Computed values

| Formula | Space group | Case | Method | Remark | Result |
|---|---|---|---|---|---|
| CaMn2AsO4 | C2 | - | DFT-HSE06 | - | maximum absolute local magnetic moment on Mn (atomic-sphere integration) 4.09 Bohr magnetons |
| MgRuIrO6 | P-31c | - | DFT-r2SCAN | - | (V_xx − V_yy)/V_zz at the Ir site 0.00; magnitude of C_Q(Ir) 377 MHz; Ir NQR frequency ν_NQR (highest line) 189 MHz |
| samarium rhenium carbide (Sm₂ReC₂) | Pnma, orthorhombic | - | DFT-r2SCAN | - | energy above the convex hull 0.0 meV atom⁻¹; ΔH_f (incl. SOC) -0.453 eV atom⁻¹ |
| Rb₃Ge₂H₄ | C2/c, monoclinic | - | r2SCAN+rVV10 | - | E_form -0.1 eV atom⁻¹ |
| aluminum vanadium oxide (AlV₃O₉) | C2/c, monoclinic | Al-on-vanadium antisite (Al(V)), site 4e at 0 0.49 0.25, in the growth that favours it most | r2SCAN with HSE06 band edges | - | formation energy ΔE_f with the Fermi level at the center of the bandgap 3.81 eV |
| ScCrPt6 | P4/mmm | - | r2SCAN+SOC | - | chromium orbital moment m_orb for S ∥ c 0.103 Bohr magnetons; chromium orbital moment m_orb for S ∥ a 0.094 Bohr magnetons |
| skutterudite IrSb₃ | - | on the r2SCAN structure | G0W0 from r2SCAN | - | calculated band gap E_g 0.5 eV |
| silver hafnium fluoride (Ag₃Hf₂F₁₄) | P1̄, triclinic | - | DFT-r2SCAN | - | mean Ag Bader volume 15.3 Å3; mean Hf Bader volume 9.5 Å3; mean F Bader volume 15.1 Å3 |
| Fddd Sc2Te3(001) on I4mm Pb2ZrTiO6(100) [perovskite (110)] | - | - | r2SCAN+rVV10 | - | work of separation 1.12 J/m²; interfacial dipole 1.89 eV |
| Sc4Co2Ni | R-3m | - | r2SCAN+SOC | - | MAE/V 0.0042 MJ/m³; MCA energy 0.0016 meV per magnetic atom |
| GeSb₂Se₄ | R3̄m, rhombohedral | conduction electrons | r2SCAN+SOC | The undoped crystal's own electrons and holes change the coefficient by 10 μV/K or more up to 10¹⁹ per cm³ at 600 K and up to 10¹⁹ at 900 K, and the second set's often at heavier doping and lower temperature too. Those values, of which some even have their sign reversed, hang on the gap, and on giving electrons and holes the same relaxation time. r2SCAN usually makes a gap too narrow. HSE06 gives these bands a gap of 0.30 eV | maximum S²σ/τ at 300 K 16 ×10¹⁰ W/(m K² s); maximum S²σ/τ at 600 K 50 ×10¹⁰ W/(m K² s); maximum S²σ/τ at 900 K 84 ×10¹⁰ W/(m K² s) |
| gallium molybdenum oxide (Ga₂MoO₆) | P4₂/mnm, tetragonal | - | HSE06+SOC | - | undoped Seebeck coefficient at 900 K -519 uV/K |
| silver copper oxide (AgCu₃O₂) | R3̄m, rhombohedral | interstitial Ag (Agᵢ), in the growth that favours it most | r2SCAN with HSE06 band edges | - | E_f(q = +1, E_F = E_VBM) 0.12 eV |
| lanthanum rhodium palladium antimonide (LaRhPdSb₂) | P4/nmm, tetragonal | - | DFT-r2SCAN | - | shear modulus μ 26.2 GPa; Young's modulus 72.8 GPa; lateral contraction ratio ν 0.39; universal elastic anisotropy index 0.70 |
| NiRh₂Pt intermetallic | P4mm, tetragonal | - | DFT-r2SCAN | - | Curie-Weiss temperature θ_CW 108 K |
| BaAgSb | P63/mmc | - | GW (G0W0 from HSE06) | - | calculated band gap E_g 0.8 eV |
| SnGeTe2 | R3m | neutral Ge vacancy, Ge-rich | r2SCAN+rVV10 | - | defect formation energy without geometry optimisation 0.16 eV |
| MgIrZn intermetallic | Imma, orthorhombic | 193Ir Mössbauer parameters | DFT-r2SCAN | - | ΔE_Q(Ir) -6.13 mm/s; principal EFG component V_zz at the Ir site -39.2 ×10²¹ V/m²; (V_xx − V_yy)/V_zz at the Ir site 0.30 |
| La₂Ir₂Si₂C | C2/m, monoclinic | - | DFT-r2SCAN | - | magnitude of C_Q(Ir) 123 MHz; Ir NQR frequency ν_NQR (highest line) 66.0 MHz; (V_xx − V_yy)/V_zz at the C site 0.12 |
| Ir(001) on TiO2(110) (rutile structure) | - | - | r2SCAN+rVV10 | this method failed a lab check: a work of adhesion's change between two substrates | work of separation 1.13 J/m²; interfacial work of adhesion (bounded above by 2γ of the metal) 1.13 J/m²; contact angle θ 133 deg |
| BaIr₂Zn intermetallic | R3̄m, rhombohedral | - | DFT-r2SCAN | - | principal EFG component V_zz at the Ir site 15.6 ×10²¹ V/m²; (V_xx − V_yy)/V_zz at the Ir site 0.00 |
| Ti3Fe2Al3 | P-62m | - | r2SCAN+SOC | - | titanium orbital moment m_orb for S ∥ c -0.013 Bohr magnetons |
| holmium osmium boride (Ho₂OsB₆) | Pbam, orthorhombic | - | DFT-r2SCAN | - | principal EFG component V_zz at the Os site 5.86 ×10²¹ V/m²; (V_xx − V_yy)/V_zz at the Os site 0.94; magnitude of C_Q(Os) 122 MHz; Os NQR frequency ν_NQR (highest line) 69.3 MHz |
| LaIr₂Zn₅ intermetallic | Immm, orthorhombic | - | DFT-r2SCAN | - | magnitude of C_Q(Ir) 109 MHz; Ir NQR frequency ν_NQR (highest line) 57.3 MHz |
| monoclinic ZrO₂ | P2₁/c, monoclinic | Sr–N complex (Sr(Zr)–N(O)) | DFT-HSE06 | N_O–Sr_Zr(0) is lower with its parts further apart | binding energy of the complex (positive means attraction) for N(O) (q = +2) + Sr(Zr) (q = -2) → (N(O)-Sr(Zr)) (q = 0) 1.33 eV |
| Ca2Au6Sn | P-3m1 | 197Au Mössbauer spectrum | DFT-r2SCAN | - | ΔE_Q(Au) -0.98 mm/s; principal EFG component V_zz at the Au site -9.27 ×10²¹ V/m²; (V_xx − V_yy)/V_zz at the Au site 0.10 |
| Mg2(PO4)Cl | Pna21 | - | DFT-r2SCAN | signs depend on the cell's orientation | SHG coefficient d33 -0.01 pm/V |
| V₂Ni₃Ir₄ intermetallic | C2/m, monoclinic | - | r2SCAN+SOC | - | MAE/V 0.45 MJ/m³; MCA energy 0.11 meV per magnetic atom |
| Ca₂IrAu₃Ga₄ intermetallic | P4̄m2, tetragonal | 193Ir Mössbauer parameters | DFT-r2SCAN | - | ΔE_Q(Ir) -0.20 mm/s; principal EFG component V_zz at the Ir site -1.30 ×10²¹ V/m²; (V_xx − V_yy)/V_zz at the Ir site 0.00 |
| Ca3SnTe4 | P4/mmm | - | r2SCAN+SOC | The undoped crystal's own electrons and holes change the coefficient by 10 μV/K or more up to 10¹⁸ per cm³ at 900 K, and the second set's often at heavier doping and lower temperature too. Those values hang on the gap, and on giving electrons and holes the same relaxation time. r2SCAN usually makes a gap too narrow. HSE06 gives these bands a gap of 0.86 eV | relaxation-time-normalized electrical conductivity of the undoped crystal at 300 K 9.4e-06 ×10¹⁸ per Ω m s |
| Se₂S | C2, monoclinic | - | r2SCAN+rVV10 | - | 1D u_rms(Se) at 0 K 0.051 angstrom; 1D u_rms(S) at 0 K 0.061 angstrom |
| BaPdS₂(010)/Si(111) interface | - | - | r2SCAN+rVV10 | - | work of separation 1.11 J/m²; interfacial dipole -1.50 eV |